[HSE] Co on Si's site near the interface of pseudomorphic Si0.75Ge0.25 on Si(001), 2.1 Å into the Si0.75Ge0.25 from interface 1, at a site bonded to 4 Si (remark: one site in one model; shallow levels aren't counted): q(EF = E_VBM), Si0.75Ge0.25 = 0.00 e, q (EF at Si0.75Ge0.25 CBM) = -2 e
[r2SCAN molecular dynamics] hydroxylated monoclinic HfO2(-111), with 2.3 terminal OH and 2.3 bridging OH per nm², then modified (OH replaced by Cl: 3.1 per nm²), recoil ejection of HfCl from the surface, kick along the outward normal to the group HfCl as a whole with ligands that it shared with its neighbours, which has 6 Hf-O, 1 Hf-Cl and 1 Cl-Hf bonds to the surface and whose Hf lies 2.51 Å below the highest atom, 1.31 nm² cell at 0 K, one trajectory after a recoil of 24.47 eV, the departing fragment being the kicked atoms with any ligands that hung on them, less any that have broken away: elevation gain of the departing fragment at 95.8 fs = 3.54 Å, elevation gain of the departing fragment at 115.3 fs = 4.03 Å, elevation gain of the departing fragment at 137.8 fs = 4.53 Å, elevation gain of the departing fragment at 161.8 fs = 5.03 Å, elevation gain of the departing fragment at 187.3 fs = 5.52 Å, elevation gain of the departing fragment at 214.3 fs = 6.03 Å
[HSE] monoclinic ZrO2 in P21/c, Sc on Zr's site next to Y on Zr's site, charge -1, spin 1/2, about C1 symmetry, nucleus: O with 2 Zr at 2.00 to 2.12 Å and 1 Y at 2.17 Å, 2.9 Å from the atom with the most spin (remark: this charge is never the stable one): ¹⁷O Fermi contact term = -5.31 MHz, axial component of the ¹⁷O hyperfine tensor, (A∥ − A_iso)/2 = -4.37 MHz, e²qQ/h for ¹⁷O = -0.88 MHz, asymmetry parameter η = 0.34, integrated spin magnetization in the atom's Voronoi volume = 0.023 electrons, s-orbital spin population in the atom's PAW sphere = 0.001 electrons
[harmonic transition-state theory on rev-vdW-DF2] Ir(acac)(CO)2(a) → Ir(acac)(CO)(a) + CO(a) over Ir(211) carrying a preadsorbed Si layer of 2.2 per nm², 1.82 nm² cell, acac: acetylacetonate (remark: this method missed its lab check on clean surfaces' barriers; may be too fast, as any rise to the separated fragments isn't counted): log10 of the forward rate coefficient in s⁻¹ at 200 °C = 12.3, log10 of the forward rate coefficient in s⁻¹ at 300 °C = 12.5, log10 of the forward rate coefficient in s⁻¹ at 400 °C = 12.7, common logarithm of the reaction probability per molecule striking the surface from the gas at 300 °C = 0.0
[r²SCAN] cubic InP in F-43m, substitutional S impurity at the P site paired with interstitial H, charge 0, C3v symmetry, local vibrational mode: the 2nd highest of 4 found about its light atoms, a bend or wag of H across its bond to In, 2-fold degenerate (remark: the structure may be metastable in r2SCAN): deuterium isotopic shift Δν in the harmonic approximation (D substituted for the defect H) = -195.9 cm⁻¹, ratio of harmonic wavenumbers before and after replacing the H atom in the defect with deuterium = 1.385
[r2SCAN with a full core hole] amorphous mixed oxide of indium, gallium and zinc in the atomic proportions 2:1:1, O atom (of those within 4 Å) whose 1s level changes most at an O vacancy (charge +2) (remark: such values missed their lab check; a learned potential made the glass; some sites aren't minima in HSE06; some sites include a lasting rearrangement of the glass): mean O K-edge absorption threshold energy over the 3 sites coordinated to 2 In and 2 Zn (defined at 0.25 Mb, 1 eV broadening, energy axis calibrated on the measured ZnO peak) = 531.19 eV, mean O K-edge absorption threshold energy over the 3 sites coordinated to 3 In and 1 Ga (defined at 0.25 Mb, 1 eV broadening, energy axis calibrated on the measured ZnO peak) = 531.44 eV, 6-site average of the K-shell photoabsorption threshold Eth of O in a coordination environment of 1 In, 1 Ga and 1 Zn (0.25 Mb crossing, 1 eV smearing, calibrated to the experimental ZnO peak position) = 531.69 eV, centre of gravity of the oxygen K-edge absorption spectrum over 528–548 eV, with 1 eV broadening and calibration to the measured peak of ZnO, averaged across 34 sites = 538.49 eV, lowest O K-edge XAS centroid among 34 sites (528–548 eV window, 1 eV broadening, aligned to the experimental peak of ZnO) = 537.96 eV, max E_centroid across 34 sites for O K-edge XAS (528–548 eV, 1 eV broadening, calibrated on the measured ZnO peak) = 539.03 eV
[r2SCAN+rVV10] amorphous SiO2 surface carrying 4.1 × 10¹⁴ OH/cm², band of the C-H stretch of CH bonded to two C and Ru (5 modes per cell) at the reacting site before the step O-H* + O-Ru(C5H5)* → (O)2Ru* + CpH (earlier: RuCp2 binds at O-H and loses Cp as CpH), 1.5 nm² cell (remark: such values missed their lab check in r2SCAN+rVV10; one small patch, and a learned potential made the glass): position of the band's lowest-lying mode in the harmonic approximation = 3194 cm⁻¹, harmonic wavenumber of the highest mode in the band = 3226 cm⁻¹
[r²SCAN] a C dangling bond (backed by three Si) with added Br near the interface of SiO2 on the polar faces of 4H-SiC, 1.0 Å into the 4H-SiC from interface 2, the C face, (000-1), of 4H-SiC against SiO2 (remark: one site in one model; shallow levels aren't counted; a lower structure may be missing): equilibrium defect charge for any Fermi-level position in the band gap of 4H-SiC = 0.00 e